First-principles data

Formula	Symmetry	System	Theory	Remark	Result
free-standing (001) slab of monoclinic (P21/c) ZrO2 with 2 cation layers	-	F substituted for O at 2 F per O, 2 O replaced per 27 Å² on each face	r2SCAN+rVV10	not checked against measurements	spacing between cation layers 1 and 2 (counted from the surface, mean of both faces) 2.644 Å
*SiH2 → *SiH + *H on the Co/Si-terminated CoSi(100) facet	-	-	optB88-vdW//rev-vdW-DF2	not checked against measurements	reaction energy (each species adsorbed separately) 0.25 eV
Si(001)-(2×1) with all other surface sites capped by H	-	reaction SiHCl* → Si* + HCl(g) (elimination from an adsorbed fragment; the group's Cl leaves with one of its own H atoms) bridging neighbouring atoms of two dimers in one row (Si and Si), 2.36 nm² surface cell	r2SCAN+rVV10	not checked against measurements; the reference surface relaxed to a lower form	reaction energy (to the separated products) 2.25 eV; reaction energy (to the adsorbed products, before desorption) 2.04 eV; desorption energy of the gaseous product 0.21 eV
CO on CHC-precovered Rh(111) (4.0 CHC/nm²)	-	surface cell area 1.01 nm²	rev-vdW-DF2	the surface itself rearranges	net Bader charge on the adsorbate -0.36 e; work function change on adsorption 0.38 eV; highest harmonic wavenumber of the adsorbate 1725 cm-1
a-SiO2 after densification	-	one NH3 molecule, at the bottleneck of one simulation cell, within a ring of 8 Si and 8 O, centered 1.74 Å from the nearest atom of the unperturbed glass, shortest contact H···O 1.82 Å	r2SCAN+rVV10	the glass is a bond-switching model; one of the path's saddles is unconfirmed, so the barrier may be too low; a lower path may be missing	length of the hop over the barrier 4.1 Å; largest net move of an atom of the glass in the hop over the barrier 0.6 Å; barrier of that single hop from its shallower side (at coarser settings) 0.94 eV; barrier of that single hop from its deeper side (at coarser settings) 1.23 eV
Al	#225	constant hydrostatic P = 8 GPa, tension ∥ [100], other σ_ij relaxed, σ and ε referenced to the state under P alone	PBEsol	past the first instability in r2SCAN	true tensile stress (at 17.5% tensile strain) 14.8 GPa; true tensile stress (at 20% tensile strain) 16.2 GPa; true tensile stress (at 22.5% tensile strain) 17.5 GPa; true tensile stress (at 25% tensile strain) 18.6 GPa; true tensile stress (at 27.5% tensile strain) 19.5 GPa; true tensile stress (at 30% tensile strain) 20.1 GPa
perovskite CaTiO3:Al,Nb (1 Al_Ti + 1 Nb_Ti per 8 f.u.)	-	zero-stress geometry in P-1, lowest-energy atomic arrangement found, axes chosen so that a_pc ≤ b_pc ≤ c_pc	PBEsol on r2SCAN+rVV10 geometries	this method missed its lab check	optical permittivity along a 5.88; optical permittivity along b 5.88; optical permittivity along c 5.88
monoclinic HfO2	P21/c	F on O's site, in its lowest form at each charge	HSEsol	the supercell may bias an open shell's anisotropy; not checked against measurements	lowest principal value of the elastic dipole (positive if it expands the crystal) (charge 0) -0.1 eV; middle principal value of the elastic dipole (positive if it expands the crystal) (charge 0) 1.4 eV; highest principal value of the elastic dipole (positive if it expands the crystal) (charge 0) 5.3 eV
clean (001)-oriented C54 TiSi2 surface	-	C atom (bonded to 3 H and C; C-C 1.52 Å) of intact adsorbed acetylacetone (enol), surface coverage 0.64 nm⁻²	r2SCAN ΔSCF on r2SCAN+rVV10 geometries	not checked against measurements; the thin slab distorts; the surface is metastable, as it has a lower form	core-level C 1s binding-energy shift (relative to C bonded to 3 H and C in gaseous Hacac, 1.49 Å from its heavy neighbour, after adding the adsorbate-free surface's work function) -2.21 eV; initial-state part of the C 1s shift (relative to C bonded to 3 H and C in gaseous Hacac, 1.49 Å from its heavy neighbour, after adding the adsorbate-free surface's work function) 0.28 eV; final-state (screening) part of the C 1s shift (relative to C bonded to 3 H and C in gaseous Hacac, 1.49 Å from its heavy neighbour, after adding the adsorbate-free surface's work function) -2.49 eV
dissociation of adsorbed cyclo[CH(O)CHCHCHCHCH] into cyclo[CCH(O)CHCHCHCH]* and H* on Mo(111)	-	-	rev-vdW-DF2	this method missed its lab check	activation barrier from the adsorbed reactant 0.69 eV
gaseous MgBr	-	name: magnesium monobromide	binary-encounter-Bethe (BEB) theory on Hartree-Fock orbitals with an ωB97M-V threshold	not checked against measurements	electron-impact ionization rate coefficient (Maxwellian electrons, kT = 2 eV) 8.5e-16 m³/s; electron-impact ionization rate coefficient (Maxwellian electrons, kT = 3 eV) 4.7e-15 m³/s; electron-impact ionization rate coefficient (Maxwellian electrons, kT = 5 eV) 2.2e-14 m³/s; electron-impact ionization rate coefficient (Maxwellian electrons, kT = 10 eV) 8.1e-14 m³/s
the gas-phase dissociation PtMe3(OH) → PtMe3 + OH	-	-	PBE0-D3(BJ)//ωB97X-D3(BJ)	not checked against measurements	bond dissociation energy at 0 K 2.99 eV
clean (111) surface of copper	-	RuO4 adsorbed on a full inhibitor layer of benzenethiol (bound by PhSH → C6H5S* + ½ H2; 5.4 per nm²), 1.48 nm² supercell	r2SCAN+rVV10	not checked against measurements; the adsorbed precursor is ionized, so this holds only at about one per cell	molecular adsorption energy (negative if bound) -0.93 eV
the gas-phase dissociative electron attachment e⁻ + MoClBr4 → MoBr4⁻ + Cl	-	-	PBE0-D3(BJ)//ωB97X-D3(BJ)	not checked against measurements	thermochemical threshold energy at 0 K -0.96 eV
amorphous Al2O3 with 7.2 OH/nm²	-	reaction O-H* + Mo(MeCp)(CO)2(NO) → O-Mo(CO)2(NO)* + MeCpH (Mo(MeCp)(CO)2(NO) = dicarbonyl(methylcyclopentadienyl)(nitrosyl)molybdenum) at a full inhibitor layer of acetic acid (bound by AcOH + OH* → C2H3O2* + H2O; 5.4 per nm²), less one molecule per cell,, 1.11 nm² supercell	HSE06-D3(BJ)//r2SCAN+rVV10	not checked against measurements; one patch of a glass that a learned potential made; the reference layer relaxed to a lower form; the slab has a lower form	reaction energy (from the separated reactants to the adsorbed products) 1.50 eV; reaction energy (from the separated reactants to the separated products) 2.06 eV
InGaZnO4	P2/m	Zn on Ga's site next to a vacancy of O, Ga and Zn ordered in rows, charge -1, on the O site with 2 Ga at 1.88 to 2.15 Å and 2 Zn at 1.97 Å	r2SCAN	such values missed their lab check	initial-state O 1s binding-energy shift from the perfect crystal (one atom 2.2 Å from the defect's centre) -0.37 eV; initial-state O 1s binding-energy shift from the perfect crystal (one atom 2.4 Å from the defect's centre) -0.62 eV; initial-state O 1s binding-energy shift from the perfect crystal (mean over 2 atoms 2.6 Å from the defect's centre) -0.80 eV; initial-state O 1s binding-energy shift from the perfect crystal (mean over 2 atoms 3.2 Å from the defect's centre) -0.07 eV; initial-state O 1s binding-energy shift from the perfect crystal (mean over 3 atoms 3.3 Å from the defect's centre, the lower in value of 2 sorts there) -0.39 eV; initial-state O 1s binding-energy shift from the perfect crystal (one atom 3.3 Å from the defect's centre, the higher in value of 2 sorts there) -0.35 eV
abstraction reaction AlCl3 + SiCl3 → AlCl2 + SiCl4 in the gas phase	-	-	transition-state theory with Eckart tunneling on PW6B95-D3(BJ)//ωB97X-D3(BJ)	-	log10 of the rate constant in cm³ molecule⁻¹ s⁻¹ (100 °C, high-pressure limit) -19.5; log10 of the rate constant in cm³ molecule⁻¹ s⁻¹ (200 °C, high-pressure limit) -18.6; log10 of the rate constant in cm³ molecule⁻¹ s⁻¹ (300 °C, high-pressure limit) -17.9; log10 of the rate constant in cm³ molecule⁻¹ s⁻¹ (400 °C, high-pressure limit) -17.5
missing O atom near the interface of amorphous HfO2 with amorphous SiO2	-	5.5 Å into the amorphous HfO2 from interface 1, total charge +2, reaction: H in the O vacancy + H on a nearby anion → the vacancy + H2	HISS	one path at one site in one model; the products have a lower arrangement; not checked against measurements	reverse barrier 0.37 eV; reaction energy (final less initial state) 0.81 eV
β-Si3N4(0001) with 6.0 surface NH2 and 6.0 surface NH species per square nanometre	-	reaction N-H* + GaMe3 → N-GaMe2* + CH4 (first ligand exchange), 1.50 nm² surface cell	r2SCAN+rVV10	-	length of the new Ga-N bond in the product 1.82 Å
pristine tungsten (110) substrate	-	surface W atom (bonded to 10 W, and to Cl of the adsorbate; level with the adsorbate-free surface's top heavy atom; one of 9 alike) beside the adsorbed product of the step MoCl5 → MoCl4* + Cl*, surface coverage 0.88 nm⁻²	r2SCAN+rVV10	the product may have lower forms	shortest bond length W-W 2.68 Å; longest bond length W-W 3.16 Å; bond length W-Cl (to the adsorbate) 2.60 Å
isolated system of one neutral titanium atom and one neutral rubidium atom	-	pair energy minus the sum of the isolated-atom energies, lowest state found	scalar-relativistic MP2	not checked against measurements; less sure, as one determinant describes the pair poorly	interaction energy (2.2 Å apart) 1.937 eV; interaction energy (2.4 Å apart) 1.213 eV; interaction energy (2.6 Å apart) 0.789 eV; interaction energy (2.8 Å apart) 0.512 eV
Sc2Ir	Fd-3m	r2SCAN structure	HSE06 + Boltzmann transport with a constant mean free path	the same calculation in r2SCAN missed its lab check	ordinary weak-field Hall coefficient at 295 K (negative if electron-like) -9.34 ×10⁻¹⁰ m³/C
amorphous phase of In-Ga-Zn-O with 2:3:1 cation stoichiometry	-	Ga atom (neighbours O at 1.81, 1.81, 1.86 and 1.88 Å; nearest metal Zn at 3.15 Å; 4.67 Å from the defect) at an O vacancy (charge +1; the missing O was bonded to 2 Ga and 1 Zn; nearest metals Ga at 1.8 Å, Ga at 1.8 Å, Zn at 2.7 Å, Ga at 3.5 Å and Zn at 3.5 Å)	r2SCAN	a learned potential made the glass; this form is never the stable one in HSE06	net s spin on the atom (in its PAW sphere) 0.002 electrons; net p spin on the atom (in its PAW sphere) 0.003 electrons; net d spin on the atom (in its PAW sphere) 0.001 electrons
amorphous In-Ga oxide (In:Ga = 2:1)	-	O atom (bonded to 1 In and 2 Ga at 1.84 to 2.23 Å), defect-free, quenched sample 2	HSE06 on r2SCAN geometries	such values missed their lab check; a learned potential made the glass	quadrupole coupling C_Q of ¹⁷O 6.18 MHz